OH-terminated amorphous SiO2 (4.1 OH nm⁻²), etch step (*O)3SiF + HF(g) + iPrOH(g) → (*O)2SiF2 + *OH + CH3(CH(CH3)(OH))(g) (HF breaking the Si-O back bond, with iPrOH as the proton's relay), at the Si atom initially bonded to one F (1.58 Å) and three O (1.60, 1.61, 1.63 Å), 1.61 Å bond cleaved, 1.45 nm² surface cell / r²SCAN+rVV10 (remark: one patch of a glass that a learned potential made; one site of one small amorphous model; the reference surface relaxed to a lower form; the surface is metastable, as it has a lower form) / outward dipole difference per cell, μ_final − μ_initial, between the surfaces after and before the step, with any gaseous product desorbed 0.16 e Å
near-interfacial V_O in an amorphous Al2O3/SiO2 bilayer, both layers amorphous, at a depth of 1.4 Å in amorphous SiO2 from interface 2, with 1 Al and 1 Si nearest neighbors / TASK (remark: one site in one model; not converged with the cell's size; the same calculation in HSE06 missed its lab check) / trap energy E_T − E_V for the +2/0 transition, with respect to the a-Al2O3 valence band 2.95 eV
Al3Sc (scandium trialuminide) (Pm-3m, #221), Cu at the Al position / DFT (r2SCAN) (remark: not checked against measurements) / Cu impurity formation energy, referenced to bulk Cu and bulk Al 0.08 eV
an extra Cu atom in amorphous SrTiO3, charge +1, mean over cells' lowest sites / DFT (r2SCAN) (remark: this method missed its lab check; a learned potential made the glass) / separation of the copper atom from its closest neighbor 1.79 angstrom
the gas-phase dissociative ionization e⁻ + Hf(EtCp) → Hf + EtCp⁺ + 2 e⁻ / PBE0-D3(BJ)//ωB97X-D3(BJ) (remark: not checked against measurements; an atom's spin-orbit lowering may be too small; a ground state's spin is unsure) / thermochemical threshold E_th(0 K) 12.04 eV
TiO2/SiO2 superlattice (rutile phase, (001) stacking), 1 and 1 cation planes in turn, stress-free, space group Cmmm / DFT (PBEsol) (remark: not checked against measurements) / lowest zone-centre optical mode frequency (12-atom cell, LO–TO splitting neglected) 72 1/cm / frequency of the hardest optical Γ mode in the 12-atom cell with no LO-TO correction 848 1/cm
nitrogen substituting for oxygen in amorphous indium zinc oxide with In:Zn = 1:1, oxygen position formerly bound to zinc (1.96 Å) and indium (2.02, 2.14 Å), electron chemical potential at the CBM, atomic references ½N2 and ½O2 / DD-PBE0 (remark: a learned potential made the glass; not checked against measurements, and a related check on crystals missed; one site in one model) / E_f (q = +1) 5.36 eV / E_f (q = -1) 4.15 eV
a-Si3N4 with 4.3 NH2/nm² and 4.3 NH/nm², reaction Ru(dmbd)(CO)3 → Ru(dmbd)(CO)2* + CO (Ru(dmbd)(CO)3 = tricarbonyl(2,3-dimethylbutadiene)ruthenium), surface cell area 1.16 nm² / r²SCAN+rVV10 (remark: this method missed its lab check on barriers; its edge-sharing tetrahedra may be unusually reactive; one patch of a glass that a learned potential made; the slab has a lower form) / transition-state energy relative to the adsorbed state 1.78 eV / apparent activation energy relative to the separated reactants 1.00 eV